Computed values

When Fe2SiO4 (Pnma) is measured, the formation enthalpy is -1480 kJ/mol (orthorhombic).
Q: What does HSE give for Fe2SiO4 olivine?
A: The formation energy is -2.17 eV per atom.

Task: estimate the r²SCAN result for LaCo2Al9 (space group Cmc2_1, no. 36).
Answer: formation energy -0.29 eV per atom

Task: estimate the r2SCAN+rVV10 result for GaAl4As5 (space group P2_1, no. 4).
Answer: formation energy -0.56 eV per atom

Q: What does r²SCAN give for GdHfTaO6 (space group P2_1/c, no. 14)?
A: The formation energy is -3.57 eV per atom.

Task: estimate the r²SCAN result for Y3UGe3 (space group R3c).
Answer: formation energy -0.82 eV per atom

Task: estimate the r2SCAN+rVV10 result for CaInP12ON21 (space group P2_1/m, no. 11).
Answer: formation energy -0.73 eV per atom

Q: What does GGA-PBEsol give for Mg2Zr7C3N6 (space group P-31m, no. 162)?
A: The formation energy is -1.42 eV per atom.

Task: estimate the r2SCAN+rVV10 result for Sr4Sb2S (space group I-42d, no. 122).
Answer: formation energy -1.56 eV per atom